DFT results

anatase TiO2 (I41/amd) doped with Ce on 6.25% of the Ti sites (1.8×10²¹ cm⁻³) (periodic array of neutral dopants, at the undoped r2SCAN lattice, no spin-orbit coupling) was studied in HSE06 on r²SCAN geometries (remark: this method missed its lab check; other states lie between the host-like edges), where its calculated change in the gap between the host-like VBM and CBM on doping equals 0.064 eV.

Within harmonic transition-state theory on rev-vdW-DF2, chlorine-assisted activation H2* + Cl* → HCl* + H* on Rh(211) precovered with 5.6 Cl per nm² (1.07 nm² cell) (remark: this method missed its lab check on clean surfaces' barriers) is found to have a log10 k_fwd (s⁻¹ per site, unit coverages) at 200 °C of 3.9, a log10 k_fwd (s⁻¹ per site, unit coverages) at 300 °C of 5.5, a log10 k_fwd (s⁻¹ per site, unit coverages) at 400 °C of 6.6 and a log10 kb (s⁻¹ per site, unit coverages) at 300 °C of 6.0.

Within r²SCAN+rVV10, the removal of one surface atom as GeBr4(g) on Ge(111), with one H on each top Ge atom, after replacing 7.2 H per nm² by Br (1.25 nm² cell) (remark: not checked against measurements; an upper bound) is found to have a ΔE_removal at the most favorable site found, with any ligands drawn from the surface of 5.37 eV.

A Zn atom (bonded to 4 O; 3.73 Å from the defect) at an O vacancy holding one H (charge +1; as H on metal; the missing O was bonded to 2 In, 1 Ga and 1 Zn; nearest metals Ga at 1.7 Å, In at 2.2 Å, In at 2.5 Å, Zn at 2.5 Å and Ga at 3.2 Å) in amorphous oxide with a metal composition of In:Ga:Zn = 2:1:3 was studied in HSE06 on r²SCAN geometries (remark: such values missed their lab check; a learned potential made the glass), where its QCC C_Q for Zn-67 equals 21.5 MHz.

Within rev-vdW-DF2, the reaction HfCp2Cl* → HfCp2* + Cl* on Hf/N-terminated HfN(100) is found to have a TS Hf···Cl distance (bond cleavage) of 3.31 Å, a magnitude of the TS imaginary frequency with the slab atoms held fixed of 78 cm^-1, a net Bader charge of the adsorbate at the transition state of -1.17 e and an E_ZPE(TS) − E_ZPE(IS) of 0.02 eV.

An O atom (bonded to 2 In and 1 Ga; 2.91 Å from the defect) at interstitial H (charge -1; as H on metal; nearest metals In at 1.8 Å, In at 2.0 Å, Ga at 2.8 Å, Ga at 2.8 Å and In at 3.2 Å) in amorphous indium-gallium oxide (1:5 In:Ga) was studied in r²SCAN (remark: such values missed their lab check; a learned potential made the glass; usually not the lowest form at this charge; includes a lasting rearrangement of the glass), where its electric quadrupole coupling constant C_Q of the O-17 nucleus equals 5.28 MHz and its EFG asymmetry parameter η equals 0.79.

The reaction In-O + HBr → In-Br + H-O of one molecule with one In-O bond in amorphous-phase InGaZnO4 (at one 2.08 Å bond picked as typical, with the attacked In bonded to 6 O, and the leaving O to 2 Ga and 2 In at angles of 104°, 122° and 131° to the bond) was studied in r²SCAN+rVV10 (remark: a learned potential made the glass; other bonds change too; the molecule falls apart with no barrier; the attacked bond doesn't fully break), where its change in zero-point energy on reaction (from the free molecule and the empty glass) equals 0.17 eV.

the gas-phase reaction SiH2(NEt2)2 + HF → SiH2F(NEt2) + HNEt2 was studied in transition-state theory on ωB97M-V//PBE0-D3(BJ) (remark: not checked against measurements; the reactants first form a complex; the barrier from the reactants' complex may be much higher), where its log10 of the reaction frequency per molecule (s⁻¹) in 100 Pa of co-reactant at 200 °C equals 1.7, its log10 of the reaction frequency per molecule (s⁻¹) in 100 Pa of co-reactant at 300 °C equals 1.7 and its log10 of the reaction frequency per molecule (s⁻¹) in 100 Pa of co-reactant at 400 °C equals 1.7.